crystal	symmetry	system	theory	remark	result
a-TiO2 slab with 4.1 surface OH per nm²	-	reaction O-H* + Ru(EtCp)2 → O-Ru(EtCp)* + EtCpH (Ru(EtCp)2 = bis(ethylcyclopentadienyl)ruthenium) at a full inhibitor layer of ethanol (bound by EtOH + OH* → C2H5O* + H2O; 4.1 per nm²), less one molecule per cell,, 1.46 nm² cell, gas at 10 Pa	transition-state theory on rev-vdW-DF2//r2SCAN+rVV10	not checked against measurements; an unconfirmed saddle; one patch of a glass that a learned potential made; with estimated vibrations	Arrhenius activation energy of the reaction from the adsorbed state (250 °C) 2.18 eV; log10 of the rate constant of the reaction from the adsorbed state in s⁻¹ (250 °C) -8.3; log10 of the reverse rate constant in s⁻¹ (250 °C) 5.4; log10 of the reaction probability per collision (250 °C) -21.5
diamond cubic Si	Fd-3m	Cr on Si's site, neutral, 2 unpaired electrons, 1e20 defects/cm³	r2SCAN + T-matrix and Boltzmann transport	this method missed its lab check; leaves out scattering by the defect's spin or reorientation	lattice thermal conductivity at 300 K (free paths limited by boundaries to 20 nm) 13.0 W/(m K); lattice thermal conductivity at 300 K (free paths limited by boundaries to 100 nm) 24.8 W/(m K); lattice thermal conductivity at 300 K (free paths limited by boundaries to 1000 nm) 41.3 W/(m K)
Pca2₁ HfO2 with 12.5% Ti on the cation sites	-	(111) film at +2% biaxial strain, one quasi-random Hf28Ti4O64 cell	r2SCAN+rVV10	-	mean Bader charge of Ti 2.36 e; mean Bader charge of Hf 2.73 e; mean Bader charge of O -1.34 e
α-Al2O3	R-3c	vacancy on O's site, charge +2, no free-carrier scattering, 1e20 defects/cm³	HSE06 (partly with r2SCAN force constants) + T-matrix and Boltzmann transport	the same calculation in r2SCAN missed its lab check on dopants that give free carriers; the defect's scattering is probably a little low; a lower structure may have been missed; this charge state may not be the stable one	mean phonon-defect scattering rate (2 THz) 1.1 ns⁻¹; mean phonon-defect scattering rate (3 THz) 5.8 ns⁻¹; mean phonon-defect scattering rate (4 THz) 18 ns⁻¹; mean phonon-defect scattering rate (6 THz) 90 ns⁻¹; mean phonon-defect scattering rate (8 THz) 130 ns⁻¹; mean phonon-defect scattering rate (12 THz) 160 ns⁻¹
gas-phase dissociative electron attachment e⁻ + SnEt2Cl2 → SnEt2Cl⁻ + Cl	-	-	ωB97M-V//ωB97X-D3(BJ)	not checked against measurements	thermochemical threshold energy at 0 K 1.78 eV
V_O near an interface of HfO2/SiO2/Si(001)	-	1.1 Å into the amorphous HfO2 from interface 2, the first interface of SiO2 with HfO2, at a site bonded to 3 Hf	HSE	one site in one model	net spin moment (charge state 0) 0.00 μB; shortest distance across the vacancy, Hf-Hf (charge state 0) 3.27 Å
alpha-quartz silica	-	vacancy–N complex (v_O–N_O), charge -1, atom: Si with 1 N at 1.62 Å, 2 O at 1.66 to 1.67 Å and 1 Si at 2.41 Å, 1.3 Å from the defect	r2SCAN ΔSCF	such values missed their lab check; the frozen core may make Si's shifts 10 to 20% too large	core-level Si 2p binding-energy shift (relative to the perfect crystal) -3.01 eV; initial-state part of the Si 2p shift (relative to the perfect crystal) -2.35 eV; final-state (screening) part of the Si 2p shift (relative to the perfect crystal) -0.66 eV
the reaction CH3CHCH* → CH2CHCH* + H* on Al/Rh-terminated RhAl(110)	-	-	r2SCAN+rVV10//rev-vdW-DF2	not checked against measurements	reaction energy (each species adsorbed separately) 0.17 eV
the gas-phase dissociative ionization e⁻ + Sb(NH2)3 → Sb(NH2)2 + NH2⁺ + 2 e⁻	-	-	B2GP-PLYP-D3(BJ)//ωB97X-D3(BJ)	not checked against measurements	thermochemical threshold energy at 0 K 13.97 eV
gas-phase reaction Sn(tBu)(NMe2)3 + NH3 → Sn(tBu)(NH2)(NMe2)2 + HNMe2	-	-	transition-state theory on PBE0-D3(BJ)	not checked against measurements; the barrier from the reactants' complex may be much higher	log10 of the rate per molecule in s⁻¹ under 100 Pa of the co-reactant (200 °C) -2.4; log10 of the rate per molecule in s⁻¹ under 100 Pa of the co-reactant (300 °C) -1.6; log10 of the rate per molecule in s⁻¹ under 100 Pa of the co-reactant (400 °C) -1.0
rock-salt MgO	-	stress-free, space group Fm-3m, pseudocubic axes a ≤ b ≤ c	r2SCAN+rVV10	this method missed its lab check	soft-mode frequency along a 412 cm-1; soft-mode frequency along b 412 cm-1; soft-mode frequency along c 412 cm-1; soft-mode share of the ionic permittivity along a 1; soft-mode share of the ionic permittivity along b 1; soft-mode share of the ionic permittivity along c 1
5-layer WSe2 with AbA BaB AcA CbC BcB stacking	-	sites lettered from the bottom, anions in capitals	rev-vdW-DF2 with spin-orbit coupling	not checked against measurements	theoretical band gap 0.89 eV